[MACE-MPA-0 (machine-learned potential)] tetragonal GePtO₄ in I4₁md, no. 109: lowest optical phonon at the zone centre (negative if imaginary) = 89.37 cm⁻¹
[MACE-MPA-0 (machine-learned potential)] MnGe3S4 in Pmmm (remark: not the ground state): lowest optical phonon at the zone centre (negative if imaginary) = -92.76 cm⁻¹
[PET-OMat-S (machine-learned potential)] orthorhombic LaYCo in Immm, no. 71: lowest optical phonon at the zone centre (negative if imaginary) = 38.49 cm⁻¹
[SevenNet-0 (machine-learned potential)] monoclinic Cu₂Bi₂O₇ in C2/m, no. 12 (remark: doubtful: it relaxed to a cell whose proportions differ from the given one's by over 8%): lowest optical phonon at the zone centre (negative if imaginary) = -91.65 cm⁻¹
[PET-OMat-S (machine-learned potential)] tetragonal Na₂NbBr₄I₂ in I4/mmm, no. 139: lowest optical phonon at the zone centre (negative if imaginary) = -78.18 cm⁻¹
[MACE-MPA-0 (machine-learned potential)] cubic RuPd₃ in Pm3̄m, no. 221: lowest optical phonon at the zone centre (negative if imaginary) = 118.3 cm⁻¹
[SevenNet-0 (machine-learned potential)] orthorhombic CsAu₂Br₃ in Cmcm, no. 63 (remark: doubtful: it relaxed to a cell whose proportions differ from the given one's by over 8%): lowest optical phonon at the zone centre (negative if imaginary) = -28.45 cm⁻¹
[PBEsol] cubic titanium trialuminide, under uniaxial strain of -2% in the [110] direction: lowest optical phonon at the zone centre (negative if imaginary) = 262.2 cm⁻¹